With rev-vdW-DF2, we obtain for monoclinic CdPbSe2 [Cm, no. 8] a formation energy per atom of -0.40 eV/atom.
With PBE, we obtain for orthorhombic BiPbMn [Fddd, no. 70] a formation energy per atom of 0.20 eV/atom.
With revTPSS, we obtain for a sheet of Ga2BiSb3Te9 (remark: doubtful: it includes the strain energy of another functional's geometry) a formation energy per atom of -0.14 eV/atom.
With r2SCAN, we obtain for tetragonal ThSbSe [P4/nmm, no. 129] a formation energy per atom of -1.46 eV/atom.
With r2SCAN, we obtain for monoclinic NbIn2SbO8 [Cm, no. 8] a formation energy per atom of -2.02 eV/atom.
With PBEsol, we obtain for BC2N [P2221] a formation energy per atom of -0.25 eV/atom.
Calculations on Hf2Ti2NbN5 [Cm] with PBE (remark: doubtful: it includes the strain energy of another functional's geometry) yield a formation energy per atom of -1.57 eV/atom.
With r2SCAN, we obtain for monoclinic yttria (remark: doubtful: it includes the strain energy of another functional's geometry) a formation energy per atom of -3.85 eV/atom. When Y2O3 (C-type, Ia-3) is measured, the formation enthalpy is -1878.2 kJ/mol (298 K).
With WC, we obtain for monoclinic V4Li2O11 [C2/m, no. 12] (remark: doubtful: it includes the strain energy of another functional's geometry) a formation energy per atom of -2.33 eV/atom.
With PW91, we obtain for tetragonal Bi3AlGa2 [I-4m2, no. 119] (remark: doubtful: it includes the strain energy of another functional's geometry) a formation energy per atom of 0.00 eV/atom.
Calculations on trigonal Al3B5P8 [P3m1, no. 156] with SevenNet-0 (machine-learned potential) (remark: doubtful: it includes the strain energy of another functional's geometry) yield a formation energy per atom of -0.04 eV/atom.
With PET-OMAD-S (machine-learned potential), we obtain for Y4Se3 [R-3m] a formation energy per atom of -1.60 eV/atom.
With PBEsol, we obtain for SrZrC4 [C2/m] a formation energy per atom of 0.02 eV/atom.
Calculations on monoclinic NbVO4 [P21/c, no. 14] with PBEsol yield a formation energy per atom of -2.56 eV/atom.
With rSCAN, we obtain for tetragonal lutetium niobate [P-4m2, no. 115] (remark: doubtful: it includes the strain energy of another functional's geometry) a formation energy per atom of -3.24 eV/atom.
Calculations on cubic potassium germanium iodide with PET-OMat-S (machine-learned potential) yield a formation energy per atom of -0.85 eV/atom.